Compound, Symmetry, System, Theory, Calculated band gap [eV]
ZnSiPSb, I2₁2₁2₁, -, hybrid DFT (HSE06), 1.06
LiLaSb2, P4/nmm, -1.5% biaxial strain in the (001) plane, DFT-PBEsol, 0.00
Nb6Zn7, R-3m, -4.5% biaxial strain in the (0001) plane, SCAN, 0.00
Bi₂WO₆ (bismuth tungsten oxide), Aea2, under uniaxial strain of -1.6% in the [001] direction, HSE06@PBE, 3.23